Computed values

CHF3 adsorbed on OH-terminated amorphous SiO2 (4.1 OH nm⁻²), molecularly adsorbed at 0.69 per nm² | r²SCAN+rVV10 (remark: one small patch, and a learned potential made the glass; the surface is metastable, as it has a lower form) | nearest nonbonded approach of adsorbate H to surface O 2.52 Å | largest adsorption-induced change in C-F bond length 0.008 Å | largest adsorption-induced change in C-H bond length 0.000 Å